First-principles data

1. MnAgK2Br6 (C2/m), ferromagnetic: MGGAC largest local spin magnetic moment μ_spin 4.210 μB
2. NaCl3 (R-3m), -0.5% [1-100] uniaxial strain: PBEsol (remark: doubtful) length of lattice vector a 4.353 angstrom, lattice parameter c 21.23 angstrom
3. AlCsAsH (P3m1), (0001) biaxial strain, ε = +2.4%: TM V/N 25 Å³/atom
4. Fe2PdNi5 (Pbam): MACE-MPA-0 (machine-learned potential) E_f -0.1 eV atom⁻¹
5. WMo2O8 (P-3m1), +2% biaxial strain in the (001) plane: rev-vdW-DF2 V/N 15 Å³/atom
6. Au3TeSe3Br (R3m): LDA (remark: doubtful: it includes the strain energy of another functional's geometry) E_f 0.1 eV atom⁻¹
7. BiMgRbCl6 (P312): PBEsol K0 15 GPa
8. vacancy-ordered double perovskite Rb2SeBr6 (Fm-3m): PBEsol (remark: doubtful) hole eff. mass (directional harmonic avg.) 0.992 m_0
9. GeSbTe3 (R-3): rev-vdW-DF2 length of lattice vector a 7.316 angstrom, lattice parameter c 20.97 angstrom, ρ 5.916 g/cm³, mean NN distance 2.690 angstrom
10. InAu5 (R32): AM05 lowest zone-centre optic mode frequency (negative when imaginary) 48.45 1/cm
11. Al2Ir3Mn (P-3m1), at 5 gigapascals: vdW-DF-C09 net magnetic moment μ 0.7 μ_B/atom
12. Mg5Eu (P6/mmm): PBEsol calculated bandgap 0.0 eV
13. CoMo6 (R-3m), at 1.5 gigapascals: PBEsol electronic DOS in a window of about ±0.2 eV centered on the Fermi energy 0.923 states/eV per atom, degree of spin polarisation around EF -5.68 %, largest local spin magnetic moment μ_spin 1.484 μB
14. Lu4NO3 (Pm-3m): PBEsol lowest zone-centre optic mode frequency (negative when imaginary) 120.2 1/cm
15. Mo2ZnMgO8 (P2), [010]–[001] shear strain: +0.75%: mBJ (remark: doubtful: the differences between the cells may be largely numerical noise or rounding) hole eff. mass (directional harmonic avg.) 2.815 m_0
16. AgCu2Au (P4/mmm): PET-OMat-S (machine-learned potential) E_f 0.0 eV atom⁻¹